DFT results

| Formula | Space group | System | Method | Remark | Result |
|---|---|---|---|---|---|
| Nd8BiCr7O24 | P-1 | - | r²SCAN+U | 4f moments left out | net spin moment 0.07 μB/atom |
| Mn₁₆O₃₁Se | Cm, no. 8 | - | HSE06 | the magnetic order is undecided | largest atomic magnetic moment 2.66 μ_B; magnetization 0.15 T |
| TaHf₅C₄ | C2/m, no. 12 | dilute P impurity | r²SCAN | - | C-site substitutional solution enthalpy of P -1.55 eV; solution energy of P on the C site at saturation 1.61 eV; volume change per P atom substituting for C 11.0 Å^3 |
| VIn₃O₆ | Ia3̄, no. 206 | - | r²SCAN+U | - | volume per atom 12.4 Å³/atom |
| LiNbO3-type ZnGeO₃ | - | - | r²SCAN | - | bulk elastic modulus 226 GPa |
| (001) CrSmO₄Cl surface | C2/m, no. 12 | - | r²SCAN+rVV10 | 4f levels left out | semi-local DFT electron affinity (EA) 6.07 eV; VBM depth below vacuum (semi-local functional) 7.80 eV |
| MgY₂Ge₂ | P4/mbm, no. 127 | - | PBEsol | - | bulk elastic modulus 79 GPa |
| pyrochlore Y₂Ge₂O₇ | Fd3̄m, no. 227 | - | the study of doping limits (r²SCAN, against HSE06's band edges) | - | p-type Fermi level limit above Ev 1.31 eV |